compound & symmetry & method & density of states N(E) averaged over approximately E_F ± 0.2 eV [states/eV per atom] \\
\hline
ReSSe & P-3m1 & SCAN & 0.589 \\